DFT results

At the r2SCAN on HSE06 geometries level, a substitutional Cl impurity at the O site adjacent to an O-site vacancy in m-zirconia (charge 0, spin 1/2, on the O site with 3 Zr at a mean 2.09 Å and the O site with 3 Zr at a mean 2.09 Å, about C1 symmetry, nucleus: O with 4 Zr at 2.11 to 2.29 Å, 2.11 Å from the atom with the most spin) (remark: in a test radical the isotropic part was over 25% off the all-electron value) shows an isotropic hyperfine parameter a for ¹⁷O of -4.79 MHz and an A_dip(¹⁷O) (A∥ = A_iso + 2A_dip) of -6.60 MHz.
According to DD-PBE0 on HSE06 geometries, Lu on Hf's site next to interstitial Cu in monoclinic HfO2 (P21/c) (charge +1, spin 1/2, about C1 symmetry, nucleus: O with 1 Cu at 1.91 Å, 2 Hf at 2.11 to 2.18 Å and 1 Lu at 2.25 Å, 1.91 Å from the atom with the most spin) has an isotropic hyperfine parameter a for ¹⁷O of -38.8 MHz, an A_dip(¹⁷O) (A∥ = A_iso + 2A_dip) of -16.8 MHz, a CQ(¹⁷O) of -3.82 MHz and a ∫(ρ↑ − ρ↓) dV over the atom's Voronoi cell of 0.094 electrons.
At the HSE06 hybrid DFT level, C on Al's site next to Ga on Al's site in alpha-Al2O3 (R-3c) (charge +3, spin 1, about C1 symmetry, nucleus: O with 4 Al at 1.89 to 2.05 Å, 4.49 Å from the atom with the most spin) shows an isotropic hyperfine parameter a for ¹⁷O of -17.3 MHz, an A_dip(¹⁷O) (A∥ = A_iso + 2A_dip) of -19.3 MHz, a CQ(¹⁷O) of -2.09 MHz, an electric field gradient asymmetry parameter of 0.55, a ∫(ρ↑ − ρ↓) dV over the atom's Voronoi cell of 0.225 electrons and a site-projected net spin of s character (PAW sphere) of 0.006 electrons.
At the PBEsol on HSE06 geometries level, a substitutional Cr impurity at the Ti site in rutile titanium dioxide (P42/mnm) (charge 0, spin 1, about C2 symmetry, nucleus: O with 2 Ti at 1.90 to 1.91 Å and 1 Cr at 2.08 Å, 2.08 Å from the atom with the most spin) shows an isotropic hyperfine parameter a for ¹⁷O of 1.64 MHz, an A_dip(¹⁷O) (A∥ = A_iso + 2A_dip) of 0.55 MHz, a CQ(¹⁷O) of -2.12 MHz and a ∫(ρ↑ − ρ↓) dV over the atom's Voronoi cell of -0.002 electrons.
According to HSE06 hybrid DFT, a substitutional Ga impurity at the Si site adjacent to Li in an interstitial position in low quartz (silica) (charge -1, spin 1/2, about C1 symmetry, nucleus: O with 2 Si at 1.60 to 1.61 Å, 3.35 Å from the atom with the most spin) (remark: this charge is never the stable one) has an isotropic hyperfine parameter a for ¹⁷O of -32.1 MHz, an A_dip(¹⁷O) (A∥ = A_iso + 2A_dip) of -1.96 MHz, a CQ(¹⁷O) of -5.65 MHz, an electric field gradient asymmetry parameter of 0.14, a ∫(ρ↑ − ρ↓) dV over the atom's Voronoi cell of 0.050 electrons and a site-projected net spin of s character (PAW sphere) of 0.003 electrons.
According to HSE06 hybrid DFT, La on Hf's site next to N on O's site in HfZrO4 (Pc) (polar orthorhombic phase, Hf and Zr in alternate (001) planes, charge +1, spin 1/2, on the O site with 2 Hf and 2 Zr at a mean 2.19 Å, about C1 symmetry, nucleus: O with 2 Zr at 2.15 to 2.36 Å and 2 Hf at 2.18 to 2.33 Å, 2.57 Å from the atom with the most spin) (remark: this charge is never the stable one) has an isotropic hyperfine parameter a for ¹⁷O of -12.9 MHz, an A_dip(¹⁷O) (A∥ = A_iso + 2A_dip) of -6.45 MHz, a CQ(¹⁷O) of -0.81 MHz, an electric field gradient asymmetry parameter of 0.58, a ∫(ρ↑ − ρ↓) dV over the atom's Voronoi cell of 0.036 electrons and a site-projected net spin of s character (PAW sphere) of 0.002 electrons.
At the DD-PBE0 on HSE06 geometries level, a substitutional In impurity at the Ga site adjacent to a Ga-site vacancy in beta-gallium oxide (charge -1, spin 1, on the Ga site with 4 O at a mean 1.84 Å and the Ga site with 6 O at a mean 2.00 Å, about Cs symmetry, nucleus: O with 2 Ga at 1.98 Å, with the most spin) shows an isotropic hyperfine parameter a for ¹⁷O of -24.7 MHz, an A_dip(¹⁷O) (A∥ = A_iso + 2A_dip) of -68.0 MHz, a CQ(¹⁷O) of -14.7 MHz and a ∫(ρ↑ − ρ↓) dV over the atom's Voronoi cell of 0.937 electrons.
At the HSE06 hybrid DFT level, a substitutional vanadium impurity at the Mg site in rock-salt magnesium oxide (charge 0, spin 3/2, about Oh symmetry, nucleus: O with 5 Mg at 2.08 to 2.11 Å and 1 V at 2.14 Å, 2.14 Å from the atom with the most spin, mean of 6 alike) shows an isotropic hyperfine parameter a for ¹⁷O of 1.20 MHz, an A_dip(¹⁷O) (A∥ = A_iso + 2A_dip) of 0.96 MHz, a CQ(¹⁷O) of -0.67 MHz, an electric field gradient asymmetry parameter of 0.00, a ∫(ρ↑ − ρ↓) dV over the atom's Voronoi cell of 0.045 electrons and a site-projected net spin of s character (PAW sphere) of -0.001 electrons.
According to r2SCAN on HSE06 geometries, a substitutional F impurity at the O site adjacent to a substitutional Y impurity at the Ge site in α-quartz germanium dioxide (P3121) (charge -1, spin 1/2, about C1 symmetry, nucleus: O with 2 Ge at 1.74 to 1.77 Å, 3.41 Å from the atom with the most spin) (remark: this charge is never the stable one; in a test radical the isotropic part was over 25% off the all-electron value) has an isotropic hyperfine parameter a for ¹⁷O of -15.7 MHz and an A_dip(¹⁷O) (A∥ = A_iso + 2A_dip) of -0.97 MHz.
According to HSE06 hybrid DFT, F on O's site next to P on Si's site in HfSiO4 (I41/amd) (charge -1, spin 1/2, about C1 symmetry, nucleus: O with 1 Si at 1.66 Å and 2 Hf at 2.07 to 2.28 Å, 2.87 Å from the atom with the most spin) (remark: this charge is never the stable one) has an isotropic hyperfine parameter a for ¹⁷O of -12.8 MHz, an A_dip(¹⁷O) (A∥ = A_iso + 2A_dip) of -1.91 MHz, a CQ(¹⁷O) of 3.24 MHz, an electric field gradient asymmetry parameter of 0.81, a ∫(ρ↑ − ρ↓) dV over the atom's Voronoi cell of 0.015 electrons and a site-projected net spin of s character (PAW sphere) of 0.001 electrons.
According to PBEsol on HSE06 geometries, a substitutional Re impurity at the Ti site in antiferrodistortive strontium titanate (charge +2, spin 1/2, about C1 symmetry, nucleus: O with 1 Re at 1.91 Å, 1 Ti at 2.09 Å and 2 Sr at 2.73 Å, 1.91 Å from the atom with the most spin, mean of 2 alike) (remark: some of the distortion may be the host's own) has an isotropic hyperfine parameter a for ¹⁷O of -0.15 MHz, an A_dip(¹⁷O) (A∥ = A_iso + 2A_dip) of -10.6 MHz, a CQ(¹⁷O) of -2.20 MHz and a ∫(ρ↑ − ρ↓) dV over the atom's Voronoi cell of 0.075 electrons.